| formula | case | functional | remark | ⁷³Ge isotropic HF parameter a [MHz] | ⁷³Ge dipolar hyperfine constant T (A∥ = a_iso + 2T) [MHz] |
|---|---|---|---|---|---|
| Ge | Pt_Ge, at the measured lattice, charge +1, spin 1/2, about C3v symmetry, nucleus: Ge with 4 Ge at 2.45 Å, 7.97 Å from the atom with the most spin, mean of 3 alike | r2SCAN on HSE06 geometries | sensitive to the k-mesh; rough, as it's sensitive to the k-mesh; the isotropic part lacks core polarization | -8.50 | -0.59 |